detailed balance with unit sticking on rev-vdW-DF2 gives CH3CH2CH3 adsorbed on Al-terminated D023-ZrAl3(110) (remark: this method missed its lab check on binding energies) a log10 of the desorption rate constant in s⁻¹ (200 °C) of 12.3, a log10 of the desorption rate constant in s⁻¹ (300 °C) of 12.7 and a log10 of the desorption rate constant in s⁻¹ (400 °C) of 12.9.